ordered K0.25Na1.75O [Imm2] / HSE06 / mean separation ⟨d⟩ between sodium and its 3 closest neighbors: 2.312 angstrom